Crystal	Case	Functional	Remark	Energy of the segregated solute minus that of the solute on a substitutional site in bulk W [eV]
bcc W Σ5 (210)[001] symmetrical tilt grain boundary with Ag impurity	substituting for W 0.4 Å from the boundary plane, one solute atom per 0.90 nm²	DFT (r2SCAN)	this method missed its lab check	-1.09